Computed values

## LiMnNpO₆ [P4₂nm]
r2SCAN results
energy above hull: 99 meV/atom
cohesive energy: 5.23 eV/atom
density: 6.68 g/cm³
formation energy with spin-orbit coupling: -2.365 eV/atom

## SrLa₃In₄ [P4/mmm]
r2SCAN results
interband ε2 (0.5 eV): 16
interband ε2 (0.75 eV): 27
interband ε2 (1 eV): 34
interband ε2 (1.25 eV): 35
interband ε2 (1.5 eV): 31
interband ε2 (2 eV): 25

## antifluorite Mg₂C
r2SCAN + spin-orbit coupling results
valence split off energy: 0.008 eV
valence spin splitting: 0.00 meV
valence spin splitting coefficient α: 0.00 eV Å
conduction spin splitting: 0.00 meV
conduction spin splitting coefficient α: 0.00 eV Å

## CuP₂O₆ [C2/c]
r2SCAN+U results
field gradient Vzz (Cu): -16.3 ×10²¹ V/m²
field gradient's asymmetry (Cu): 0.03
quadrupole coupling size (Cu): 86.7 MHz
highest NQR line (Cu): 43.4 MHz
field gradient Vzz (P): -6.64 ×10²¹ V/m²
field gradient's asymmetry (P): 0.62

## TiCu₂Si₂ [I4/mmm]
r2SCAN results
plasma frequency: 2.47 eV
rms Fermi velocity: 3.78 ×10⁵ m/s
resistivity times mean free path: 33.0 ×10⁻¹⁶ Ω m²
lowest plasma frequency: 2.29 eV
highest plasma frequency: 2.79 eV
resistivity times mean free path along best axis: 25.0 ×10⁻¹⁶ Ω m²

## Na₂(SH)I [P2₁/m]
r2SCAN results
electron mass (at 2° from the normal to the bc plane): 0.36 m_e
electron mass (across that direction): 0.31 m_e

## La2BiTe [I41/amd]
r2SCAN+rVV10 results
elastic constant (C11): 146 GPa
elastic constant (C12): 12.9 GPa
elastic constant (C13): 13.1 GPa
elastic constant (C33): 143 GPa
elastic constant (C44): 16.8 GPa
elastic constant (C66): 17.3 GPa

## Sr3B6O11(OH)2 [P-1]
r2SCAN results
elastic constant (C24): -16.7 GPa
elastic constant (C25): 4.8 GPa
elastic constant (C26): -13.3 GPa
elastic constant (C34): -7.6 GPa
elastic constant (C35): -18.4 GPa
elastic constant (C36): -3.6 GPa